Calculated properties

* Nb2WMo6 [No. 12]: r2SCAN absorption of a small sphere in water (400 to 700 nm) 10 μm²/μm³, absorption of a small sphere in water (700 to 1350 nm) 3.8 μm²/μm³
* NaCaTiCl6 [No. 15]: r²SCAN+U+rVV10 shifted to the HSE06 gap refractive index at 589 nm (at 22° from c) 1.77, refractive index at 589 nm (at 22° from a) 1.79, refractive index at 589 nm (along b) 1.81
* Mg2Pd5In [No. 55]: r2SCAN resistivity times mean free path along worst axis 20.6 ×10⁻¹⁶ Ω m²
* Na2LiNpO4 [No. 10]: r2SCAN mean electron mass 8.60 m_e
* Sm2Tl [No. 59]: r2SCAN colour CIELAB (L*) 76, colour CIELAB (a*) -1, colour CIELAB (b*) 4, colour CIELAB (C*) 4
* La4Te7 [P-42m]: r²SCAN+rVV10 volume 34 Å³/atom
* ZrPd2P2 [P-3m1]: r2SCAN interband ε2 (0.5 eV) 28, interband ε2 (0.75 eV) 11, interband ε2 (1 eV) 8.5, interband ε2 (1.25 eV) 11, interband ε2 (1.5 eV) 14, interband ε2 (2 eV) 14
* CsMnUTe3 [No. 63]: r²SCAN+rVV10 volume 37 Å³/atom